{"formula": "Mg3Zn2F10", "sg": "C2/m", "xc": "r²SCAN", "formation energy [eV per atom]": -3.32}
{"formula": "Cu2Lu", "sg": "I4/mmm", "xc": "r²SCAN", "formation energy [eV per atom]": -0.20}
{"formula": "Cd2PbF6", "sg": "P-31m", "xc": "r2SCAN+rVV10", "formation energy [eV per atom]": -2.46}
{"formula": "CdGe2O5", "sg": "P-1", "xc": "r²SCAN", "formation energy [eV per atom]": -1.71}
{"formula": "AuBa3H5", "sg": "P6_3/mmc", "xc": "r²SCAN", "formation energy [eV per atom]": -0.61}
{"formula": "YBi3(AsO4)4", "sg": "P-4", "xc": "r²SCAN", "formation energy [eV per atom]": -1.72}
{"formula": "FeMnSr2O6", "sg": "Fm-3m", "xc": "r²SCAN", "formation energy [eV per atom]": -2.42}
{"formula": "Al12La2H", "sg": "Amm2", "case": "spin polarisation off", "xc": "r²SCAN", "formation energy [eV per atom]": -0.20}
{"formula": "ZnAg2SiO4", "sg": "I-4", "xc": "r2SCAN+rVV10", "formation energy [eV per atom]": -1.63}
{"formula": "TiInSeBr5", "sg": "Pc", "xc": "r2SCAN+rVV10", "formation energy [eV per atom]": -1.14}
{"formula": "Mg4Ca3Si4", "sg": "Cm", "xc": "r²SCAN", "formation energy [eV per atom]": -0.38}
{"formula": "ThNH", "sg": "Pnma", "xc": "r2SCAN+rVV10", "formation energy [eV per atom]": -1.48}